Crystal & Space group & System & Functional & Remark & Result & experimental value \\
\hline
InBiO$_{4}$ & Cmcm, no. 63 & - & GGA-PBE & doubtful & N(E) within ~0.4 eV of E$_{F}$ 0.114 states/eV per atom & - \\
2H-tin(IV) sulfide & - & - & r²SCAN+D3(BJ) & doubtful: it includes the strain energy of another functional's geometry & ΔH$_{f}$ -0.59 eV atom⁻¹ & formation enthalpy -36.7 kcal/mol (298 K) \\
KYHf$_{2}$O$_{6}$ & I$\bar{4}$2m, no. 121 & - & HSE06@PBE & - & calculated band gap E$_{g}$ 5.99 eV & - \\
Zr18Ni2Ge3Si & Pmmm & - & GGA-PBE & - & unit cell dimension a 5.436 angstrom; cell parameter along the b axis 5.454 angstrom; length of lattice vector c 16.28 angstrom & - \\
Mg$_{6}$CdZnSe$_{8}$ & Cmmm, no. 65 & +1% biaxial strain parallel to (100), zero out-of-plane strain & HSE06@PBE & - & calculated minimum direct band gap 1.043 eV & - \\
SnCl$_{2}$ (tin(II) chloride) & - & two-dimensional (2D) nanosheet, lattice parameters set to PbCl$_{2}$ values & HSE06@PBE & - & calculated band gap E$_{g}$ 3.17 eV & - \\
Cd2Zn3Se2Te3 & Cm & - & B3LYP & - & calculated band gap E$_{g}$ 1.86 eV & - \\
lacunar spinel Mo$_{4}$GaSe$_{8}$ & - & (001) plane strained biaxially by +1.6% & GGA-PBE & doubtful & N(E) within ~0.4 eV of E$_{F}$ 0.366 states/eV per atom & - \\
Re$_{3}$MoO$_{12}$ & I4mm, no. 107 & at 6 GPa & GGA-PBEsol & doubtful & N(E) within ~0.4 eV of E$_{F}$ 0.180 states/eV per atom & - \\
Ge8SSe7 & Pm & - & rev-vdW-DF2 & - & unit cell dimension a 8.745 angstrom; cell parameter along the b axis 3.866 angstrom; length of lattice vector c 10.95 angstrom; mass density 5.228 g/cm³; mean NN distance 2.566 angstrom; angle β between the conventional lattice vectors a and c 90.17 ° & - \\
PbGe3 & P3m1 & - & DFT-LDA & - & bulk modulus 57 GPa & - \\
NbW & R$\bar{3}$m, no. 166 & - & vdW-DF2 & - & N(E) within ~0.2 eV of E$_{F}$ 1.179 states/eV per atom; mean Fermi speed 4.901 10⁵ m/s & - \\
InAlBi2 & Pmmm & +1.8% shear strain between [001] and [100] & GGA-PBE & - & N(E) within ~0.2 eV of E$_{F}$ 0.447 states/eV per atom; mean Fermi speed 9.649 10⁵ m/s; energy difference ΔE with respect to the unstrained lattice 0.473 meV atom⁻¹; stress in shear 0.279 GPa & - \\
HfTi$_{2}$N$_{3}$ & P$\bar{3}$m1, no. 164 & - & GGA-PBEsol & - & N(E) within ~0.4 eV of E$_{F}$ 0.374 states/eV per atom & - \\
Sb$_{2}$S$_{3}$ (antimony(III) sulfide) & R$\bar{3}$m, no. 166 & - & PBE+D3 & without LO-TO splitting & highest Γ-point phonon frequency 286 1/cm & - \\
Cs2NaAlF6 & Fm-3m & on the lattice of Cs2NaFeF6 & HSE & - & calculated minimum direct band gap 9.606 eV & - \\